Computed values

r2SCANh predicts that C12H10Cl2HgN2O4 [P-1] (-3% biaxial strain parallel to (001)) has a calculated band gap of 3.47 eV.

PET-OMat-S (machine-learned potential) gives Ti4FeCo3 [I4/mmm] (ordered, space group I4/mmm, 50% unlike pairs) a shear modulus (Hill average) of 63.89 GPa, a Young's modulus (Hill average) of 168.8 GPa, a highest zone-centre vibration of the computed cell of 326.5 cm⁻¹, an energy relative to the P4/mmm order of 2.781 meV/atom, a Poisson's ratio (Hill average) of 0.321 and a longitudinal speed of sound in a polycrystal of 6.019 km/s.

SOGGA11 predicts that CuSbSn [R-3m] has a formation energy of -0.03 eV/atom.

DFT-r2SCAN gives SrLaGa8 [C2/m] (+0.5% biaxial strain in the (001) plane) a longest distance from Ga to its first shell of neighbours of 2.625 Å.